DFT results

When Mo2Co3Ni3 in Pmmm (constrained to the Fe2Co3Ni3 lattice) is calculated with PW91, the density of states at the Fermi level is 1.139 states/eV per atom. We ran DFT (r2SCAN) on Heusler MgPd2In and found that its density of states at the Fermi level is 0.359 states/eV per atom and its mean magnitude of the group velocity on the Fermi surface is 10.11 10⁵ m/s. We ran DFT (LDA) on Cu5NiSn2 in Amm2 (at a pressure of 2.5 GPa) and found that its density of states at the Fermi level is 0.378 states/eV per atom. We ran DFT (PBE) on CaGe2 in R-3m (constrained to the CaSi2 lattice) and found that its density of states at the Fermi level is 0.156 states/eV per atom. When Ge2InGaTe5 in P3m1 (at a pressure of 1 GPa) is calculated with DFT (r2SCAN), the density of states at the Fermi level is 0.320 states/eV per atom. We ran DFT (r2SCAN) on TaMo in Cmmm and found that its density of states at the Fermi level is 0.699 states/eV per atom, its mean magnitude of the group velocity on the Fermi surface is 6.782 10⁵ m/s, its Voigt–Reuss–Hill shear modulus is 79.60 GPa, its modulus of elasticity (Hill average) is 214.7 GPa, its ν_H is 0.348 and its longitudinal wave speed c_L in a polycrystal is 4.984 km/s. When Ba2NbZrO6 in P4/mmm (under biaxial strain of -4.5% in the (100) plane) is calculated with DFT (PBE), the density of states at the Fermi level is 0.183 states/eV per atom. When HfTa in Cmmm (constrained to the TiTa lattice) is calculated with LDA+SOC, the density of states at the Fermi level is 1.532 states/eV per atom and the mean magnitude of the group velocity on the Fermi surface is 4.778 10⁵ m/s.